Compound; Space group; Case; Method; Remark; Result; observed
InAlMgO4; R3m; -; DFT-PBEsol; -; electron band mass 0.30 m_0; -
indium aluminum arsenide (In2AlAs3); P3m1, trigonal; -; r2SCAN+D4; -; "theoretical widest gap in the density of states around E_F 0.685 eV; theoretical gap between the highest occupied and lowest unoccupied levels 0.685 eV"; -
GeSi5; Imm2, orthorhombic; (010) facet, 11.6 Å slab, dangling bonds saturated with H; PET-OMat-S (machine-learned potential); -; excess energy per unit surface area vs. the bulk and free H2 molecules 0.090 J/m^2; -
indium gallium aluminum nitride (InGaAl4N6); Cm, monoclinic; -; MACE-MPA-0 (machine-learned potential); -; bulk elastic modulus 172 GPa; -
ZrSiO4 (zirconium silicate); P2, monoclinic; -; DFT-r2SCAN; -; static relative permittivity 6.4; ZrSiO4 (tetragonal, I41/amd): static permittivity 12
Hf2GaSi; Pmn21; (100) surface, 7.4 Å film; DFT-r2SCAN; -; work function 4.07 eV; -
palladium nickel germanide (PdNiGe2); Pmn21, orthorhombic; (010) facet, thickness t = 5.6 Å; DFT-PBEsol; -; mean density of states in a window of roughly ±0.2 eV centred on E_F 0.656 states/eV per atom; -
titanium tin oxide (Ti3SnO8); R-3, rhombohedral; -; LAK; doubtful: it includes the strain energy of another functional's geometry; mixing energy relative to SnO2 and TiO2 in the Pa-3 structure 5.717 meV atom⁻¹; -
rhombohedral antimony(III) telluride; R-3m, rhombohedral; free-standing 2D crystal, 3L; DFT (LDA); -; conduction band minimum below the vacuum level 4.65 eV; -
Ba2FeTaO6 (barium iron tantalate); P4/mmm, tetragonal; neutral point defect Va_O (next to 2 Ta), 30-atom cell, μ_i = μ_i(pure element); DFT-PBE; not the ground state; defect formation enthalpy ΔH_f 3.90 eV; -
SnBiSbTe4; C2/m, monoclinic; -; HSE06@PBE; -; theoretical band gap E_g 0.37 eV; -
half-Heusler YAuSn; F-43m; neutral Y-on-Au antisite, 24-atom cell; DFT-PBEsol; doubtful; "total magnetization of the cell 0.145 Bohr magnetons; highest spin moment of any atom 0.024 Bohr magnetons"; -
L10 NiPt; P4/mmm, tetragonal; (101) facet, thickness t = 17.4 Å; DFT-PBE; -; "mean distance to the closest neighbouring atom 2.627 Å; slab thickness between the outermost nuclei 15.21 Å; shortest interatomic distance 2.612 Å"; -
WN (tungsten mononitride); P63mc, hexagonal; (10-10) facet, thickness t = 7.6 Å; PET-MAD-S 1.6 (machine-learned potential); -; specific surface energy 1.31 J/m^2; -
ordered Si0.375Ge0.625; P-43m, cubic; -; WC; doubtful: it includes the strain energy of another functional's geometry; enthalpy of formation 0.01 eV per atom; -
zirconium titanium chromium nitride (ZrTi2Cr2N5); R3m, rhombohedral; point defect C_N (next to 3 Ti and 3 Zr), C doping level: 6.67%; DFT-PBEsol; -; "lattice parameter a 3.025 Å; lattice parameter c 36.05 Å; average of the 6 shortest interatomic distances from the doping site 2.163 Å; change in cell volume per atom 0.584 %"; -
TiNbMo2; Imm2; -; DFT-PBEsol; -; mean density of states in a window of roughly ±0.2 eV centred on E_F 0.843 states/eV per atom; -
Ta3CN2; Amm2, orthorhombic; point defect Bi_Ta (3-fold site), Bi doping level: 16.7%; DFT-PBE; -; mean density of states in a window of roughly ±0.4 eV centred on E_F 0.355 states/eV per atom; -
C15 ZrMo2; Fd-3m; W substituting for Zr, 1 in 8; DFT-PBE; -; substitutional energy 1.62 eV; -
niobium tungsten sulfide (NbWS4); -; neutral point defect Va_S (next to 2 Nb and 1 W) in a sheet, 36-atom cell, μ_i = μ_i(pure element); DFT (LDA); -; defect formation enthalpy ΔH_f 3.09 eV; -
SrB6; Pm-3m; neutral Sr vacancy, 56-atom cell, B-rich; optB88-vdW; doubtful: it includes the strain energy of another functional's geometry; defect formation enthalpy ΔH_f 2.04 eV; -
Mg2AlN2I; I-4m2; -; DFT-HSE06; -; "theoretical widest gap in the density of states around E_F 2.957 eV; theoretical gap between the highest occupied and lowest unoccupied levels 2.957 eV"; -
AlN; F-43m; (110) surface, 10.8 Å film; GLLB-SC; -; theoretical band gap E_g 5.37 eV; bulk AlN (zincblende, F-43m): band gap 5.34 eV
t-tellurium; -; neutral point defect Te_i, 27-atom cell, μ_i = μ_i(pure element); MACE-MPA-0+D3(BJ) (machine-learned potential); doubtful: it relaxed to a cell whose proportions differ from the given one's by over 8%; defect formation enthalpy ΔH_f 2.27 eV; -